Simulation summary

formula & symmetry & system & theory & result \\
\hline
tetragonal ZnPd$_2$V & P4/mmm & keeping the VPd$_2$Au lattice & BLYP & theoretical electronic band gap 0.00 eV \\
rhombohedral SrLi$_4$P$_2$ & R$\bar{3}$m & - & PET-OMAD-S (machine-learned potential) & lattice thermal conductivity (κ$_{xx}$ + κ$_{yy}$ + κ$_{zz}$)/3 at 300 K 3.598 W m⁻¹ K⁻¹; κ$_L$ (⊥ c, 300 K) 3.941 W m⁻¹ K⁻¹; κ$_L$,c(300 K) 2.912 W m⁻¹ K⁻¹; average lattice thermal conductivity of the isotopically pure crystal at 300 K 3.649 W m⁻¹ K⁻¹ \\
orthorhombic TaZrO$_4$F & P222$_1$ & - & SevenNet-l3i5 (machine-learned potential) & bulk modulus K 145 GPa \\
cubic AlV$_3$ & Pm$\bar{3}$n & -0.75% strain applied along the [110] axis & DFT (r2SCAN) & lowest optical phonon frequency at Γ (imaginary shown as negative) -28.05 cm-1 \\